Computed values

* SnO, sheet, +1% biaxial strain in its plane: PBEsol E_vac − E_CBM 2.51 eV
* Bi2Te3, ultrathin sheet: LDA E_vac − E_CBM 4.62 eV